Relaxed structures from a DFT study of GaN (F-43m); in tension along [110]

They can include metastable forms, forms that only their symmetry keeps from distorting, and reference structures, such as a clean host or a free molecule. Many lattices were held, and may come from another functional.

The crystal (GaN), relaxed in r2SCAN with its tensile strain held at 1% and its other strains free:
{"group": "Imm2", "cell": {"a": 3.188, "b": 3.217, "c": 4.478}, "sites": [["Ga", "2a", 0, 0, 0.9994], ["N", "2b", 0, 0.5, 0.7506]]}

The crystal (GaN), relaxed in r2SCAN with its tensile strain held at 2.5% and its other strains free:
{"group": "Imm2", "cell": {"a": 3.192, "b": 3.265, "c": 4.438}, "sites": [["Ga", "2a", 0, 0, 0.9984], ["N", "2b", 0, 0.5, 0.7516]]}

The crystal (GaN), relaxed in r2SCAN with its tensile strain held at 5% and its other strains free:
{"group": "Imm2", "cell": {"a": 3.201, "b": 3.344, "c": 4.363}, "sites": [["Ga", "2a", 0, 0, 0.997], ["N", "2b", 0, 0.5, 0.753]]}

The crystal (GaN), relaxed in r2SCAN with its tensile strain held at 7.5% and its other strains free:
{"group": "Imm2", "cell": {"a": 3.208, "b": 3.424, "c": 4.294}, "sites": [["Ga", "2a", 0, 0, 0.9955], ["N", "2b", 0, 0.5, 0.7545]]}

The crystal (GaN), relaxed in r2SCAN with its tensile strain held at 10% and its other strains free:
{"group": "Imm2", "cell": {"a": 3.218, "b": 3.504, "c": 4.214}, "sites": [["Ga", "2a", 0, 0, 0.9945], ["N", "2b", 0, 0.5, 0.7555]]}

The crystal (GaN), relaxed in r2SCAN with its tensile strain held at 12.5% and its other strains free:
{"group": "Imm2", "cell": {"a": 3.228, "b": 3.583, "c": 4.135}, "sites": [["Ga", "2a", 0, 0, 0.9935], ["N", "2b", 0, 0.5, 0.7565]]}

The crystal (GaN), relaxed in r2SCAN with its tensile strain held at 15% and its other strains free:
{"group": "Imm2", "cell": {"a": 3.234, "b": 3.663, "c": 4.057}, "sites": [["Ga", "2a", 0, 0, 0.9925], ["N", "2b", 0, 0.5, 0.7575]]}

The crystal (GaN), relaxed in r2SCAN with its tensile strain held at 17.5% and its other strains free:
{"group": "Imm2", "cell": {"a": 3.242, "b": 3.742, "c": 3.976}, "sites": [["Ga", "2a", 0, 0, 0.9914], ["N", "2b", 0, 0.5, 0.7586]]}

The crystal (GaN), relaxed in r2SCAN with its tensile strain held at 20% and its other strains free:
{"group": "Imm2", "cell": {"a": 3.247, "b": 3.822, "c": 3.892}, "sites": [["Ga", "2a", 0, 0, 0.9902], ["N", "2b", 0, 0.5, 0.7598]]}

The crystal (GaN), relaxed in r2SCAN with its tensile strain held at 22.5% and its other strains free:
{"group": "Imm2", "cell": {"a": 3.248, "b": 3.902, "c": 3.81}, "sites": [["Ga", "2a", 0, 0, 0.9887], ["N", "2b", 0, 0.5, 0.7613]]}

The crystal (GaN), relaxed in r2SCAN with its tensile strain held at 25% and its other strains free:
{"group": "Imm2", "cell": {"a": 3.249, "b": 3.981, "c": 3.73}, "sites": [["Ga", "2a", 0, 0, 0.9868], ["N", "2b", 0, 0.5, 0.7632]]}

The crystal (GaN), relaxed in r2SCAN with its tensile strain held at 30% and its other strains free:
{"group": "Imm2", "cell": {"a": 3.234, "b": 4.141, "c": 3.572}, "sites": [["Ga", "2a", 0, 0, 0.9816], ["N", "2b", 0, 0.5, 0.7684]]}

The crystal (GaN), relaxed in r2SCAN with its tensile strain held at 32.5% and its other strains free:
{"group": "Imm2", "cell": {"a": 3.2, "b": 4.22, "c": 3.396}, "sites": [["Ga", "2a", 0, 0, 0.9681], ["N", "2b", 0, 0.5, 0.7819]]}

The crystal (GaN), relaxed in r2SCAN with its tensile strain held at 27.5% and its other strains free:
{"group": "Imm2", "cell": {"a": 3.243, "b": 4.061, "c": 3.648}, "sites": [["Ga", "2a", 0, 0, 0.9842], ["N", "2b", 0, 0.5, 0.7658]]}

The crystal (GaN), relaxed in PBEsol with its tensile strain held at 1% and its other strains free:
{"group": "Imm2", "cell": {"a": 3.186, "b": 3.215, "c": 4.475}, "sites": [["Ga", "2a", 0, 0, 0.9993], ["N", "2b", 0, 0.5, 0.7507]]}

The crystal (GaN), relaxed in PBEsol with its tensile strain held at 2.5% and its other strains free:
{"group": "Imm2", "cell": {"a": 3.19, "b": 3.263, "c": 4.435}, "sites": [["Ga", "2a", 0, 0, 0.9983], ["N", "2b", 0, 0.5, 0.7517]]}

The crystal (GaN), relaxed in PBEsol with its tensile strain held at 5% and its other strains free:
{"group": "Imm2", "cell": {"a": 3.199, "b": 3.343, "c": 4.362}, "sites": [["Ga", "2a", 0, 0, 0.9968], ["N", "2b", 0, 0.5, 0.7532]]}

The crystal (GaN), relaxed in PBEsol with its tensile strain held at 7.5% and its other strains free:
{"group": "Imm2", "cell": {"a": 3.208, "b": 3.422, "c": 4.288}, "sites": [["Ga", "2a", 0, 0, 0.9955], ["N", "2b", 0, 0.5, 0.7545]]}

The crystal (GaN), relaxed in PBEsol with its tensile strain held at 10% and its other strains free:
{"group": "Imm2", "cell": {"a": 3.217, "b": 3.502, "c": 4.21}, "sites": [["Ga", "2a", 0, 0, 0.9942], ["N", "2b", 0, 0.5, 0.7558]]}

The crystal (GaN), relaxed in PBEsol with its tensile strain held at 12.5% and its other strains free:
{"group": "Imm2", "cell": {"a": 3.226, "b": 3.582, "c": 4.127}, "sites": [["Ga", "2a", 0, 0, 0.9931], ["N", "2b", 0, 0.5, 0.7569]]}

The crystal (GaN), relaxed in PBEsol with its tensile strain held at 15% and its other strains free:
{"group": "Imm2", "cell": {"a": 3.235, "b": 3.661, "c": 4.043}, "sites": [["Ga", "2a", 0, 0, 0.9919], ["N", "2b", 0, 0.5, 0.7581]]}

The crystal (GaN), relaxed in PBEsol with its tensile strain held at 17.5% and its other strains free:
{"group": "Imm2", "cell": {"a": 3.243, "b": 3.741, "c": 3.958}, "sites": [["Ga", "2a", 0, 0, 0.9907], ["N", "2b", 0, 0.5, 0.7593]]}

The crystal (GaN), relaxed in PBEsol with its tensile strain held at 20% and its other strains free:
{"group": "Imm2", "cell": {"a": 3.248, "b": 3.82, "c": 3.874}, "sites": [["Ga", "2a", 0, 0, 0.9893], ["N", "2b", 0, 0.5, 0.7607]]}

The crystal (GaN), relaxed in PBEsol with its tensile strain held at 22.5% and its other strains free:
{"group": "Imm2", "cell": {"a": 3.25, "b": 3.9, "c": 3.788}, "sites": [["Ga", "2a", 0, 0, 0.9876], ["N", "2b", 0, 0.5, 0.7624]]}

The crystal (GaN), relaxed in PBEsol with its tensile strain held at 30% and its other strains free:
{"group": "Imm2", "cell": {"a": 3.223, "b": 4.139, "c": 3.476}, "sites": [["Ga", "2a", 0, 0, 0.9737], ["N", "2b", 0, 0.5, 0.7763]]}

The crystal (GaN), relaxed in PBEsol with its tensile strain held at 25% and its other strains free:
{"group": "Imm2", "cell": {"a": 3.247, "b": 3.979, "c": 3.694}, "sites": [["Ga", "2a", 0, 0, 0.9847], ["N", "2b", 0, 0.5, 0.7653]]}

The crystal (GaN), relaxed in PBEsol with its tensile strain held at 27.5% and its other strains free:
{"group": "Imm2", "cell": {"a": 3.241, "b": 4.059, "c": 3.595}, "sites": [["Ga", "2a", 0, 0, 0.9806], ["N", "2b", 0, 0.5, 0.7694]]}

The crystal (GaN), relaxed in PBEsol with its tensile strain held at 29.37% and its other strains free:
{"group": "Imm2", "cell": {"a": 3.227, "b": 4.119, "c": 3.511}, "sites": [["Ga", "2a", 0, 0, 0.9756], ["N", "2b", 0, 0.5, 0.7744]]}

The crystal (GaN), relaxed in PBEsol with its tensile strain held at 28.25% and its other strains free:
{"group": "Imm2", "cell": {"a": 3.239, "b": 4.083, "c": 3.581}, "sites": [["Ga", "2a", 0, 0, 0.9806], ["N", "2b", 0, 0.5, 0.7694]]}

The crystal (GaN), relaxed in PBEsol with its tensile strain held at 28.75% and its other strains free:
{"group": "Imm2", "cell": {"a": 3.234, "b": 4.099, "c": 3.542}, "sites": [["Ga", "2a", 0, 0, 0.9779], ["N", "2b", 0, 0.5, 0.7721]]}

The crystal (GaN), relaxed in RPBE with its tensile strain held at 1% and its other strains free:
{"group": "Imm2", "cell": {"a": 3.245, "b": 3.275, "c": 4.561}, "sites": [["Ga", "2a", 0, 0, 0.9994], ["N", "2b", 0, 0.5, 0.7506]]}

The crystal (GaN), relaxed in RPBE with its tensile strain held at 2.5% and its other strains free:
{"group": "Imm2", "cell": {"a": 3.249, "b": 3.324, "c": 4.524}, "sites": [["Ga", "2a", 0, 0, 0.9985], ["N", "2b", 0, 0.5, 0.7515]]}

The crystal (GaN), relaxed in RPBE with its tensile strain held at 5% and its other strains free:
{"group": "Imm2", "cell": {"a": 3.256, "b": 3.405, "c": 4.459}, "sites": [["Ga", "2a", 0, 0, 0.9973], ["N", "2b", 0, 0.5, 0.7527]]}

The crystal (GaN), relaxed in RPBE with its tensile strain held at 7.5% and its other strains free:
{"group": "Imm2", "cell": {"a": 3.263, "b": 3.486, "c": 4.391}, "sites": [["Ga", "2a", 0, 0, 0.9963], ["N", "2b", 0, 0.5, 0.7537]]}

The crystal (GaN), relaxed in RPBE with its tensile strain held at 10% and its other strains free:
{"group": "Imm2", "cell": {"a": 3.272, "b": 3.567, "c": 4.321}, "sites": [["Ga", "2a", 0, 0, 0.9956], ["N", "2b", 0, 0.5, 0.7544]]}

The crystal (GaN), relaxed in RPBE with its tensile strain held at 12.5% and its other strains free:
{"group": "Imm2", "cell": {"a": 3.279, "b": 3.648, "c": 4.251}, "sites": [["Ga", "2a", 0, 0, 0.9949], ["N", "2b", 0, 0.5, 0.7551]]}

The crystal (GaN), relaxed in RPBE with its tensile strain held at 15% and its other strains free:
{"group": "Imm2", "cell": {"a": 3.285, "b": 3.729, "c": 4.182}, "sites": [["Ga", "2a", 0, 0, 0.9942], ["N", "2b", 0, 0.5, 0.7558]]}

The crystal (GaN), relaxed in RPBE with its tensile strain held at 17.5% and its other strains free:
{"group": "Imm2", "cell": {"a": 3.29, "b": 3.81, "c": 4.112}, "sites": [["Ga", "2a", 0, 0, 0.9936], ["N", "2b", 0, 0.5, 0.7564]]}

The crystal (GaN), relaxed in RPBE with its tensile strain held at 20% and its other strains free:
{"group": "Imm2", "cell": {"a": 3.295, "b": 3.891, "c": 4.04}, "sites": [["Ga", "2a", 0, 0, 0.993], ["N", "2b", 0, 0.5, 0.757]]}

The crystal (GaN), relaxed in RPBE with its tensile strain held at 22.5% and its other strains free:
{"group": "Imm2", "cell": {"a": 3.298, "b": 3.972, "c": 3.97}, "sites": [["Ga", "2a", 0, 0, 0.9923], ["N", "2b", 0, 0.5, 0.7577]]}

The crystal (GaN), relaxed in RPBE with its tensile strain held at 25% and its other strains free:
{"group": "Imm2", "cell": {"a": 3.299, "b": 4.053, "c": 3.903}, "sites": [["Ga", "2a", 0, 0, 0.9915], ["N", "2b", 0, 0.5, 0.7585]]}

The crystal (GaN), relaxed in RPBE with its tensile strain held at 30% and its other strains free:
{"group": "Imm2", "cell": {"a": 3.295, "b": 4.216, "c": 3.77}, "sites": [["Ga", "2a", 0, 0, 0.9895], ["N", "2b", 0, 0.5, 0.7605]]}

The crystal (GaN), relaxed in RPBE with its tensile strain held at 32.5% and its other strains free:
{"group": "Imm2", "cell": {"a": 3.288, "b": 4.297, "c": 3.707}, "sites": [["Ga", "2a", 0, 0, 0.9879], ["N", "2b", 0, 0.5, 0.7621]]}

The crystal (GaN), relaxed in RPBE with its tensile strain held at 27.5% and its other strains free:
{"group": "Imm2", "cell": {"a": 3.297, "b": 4.135, "c": 3.837}, "sites": [["Ga", "2a", 0, 0, 0.9906], ["N", "2b", 0, 0.5, 0.7594]]}
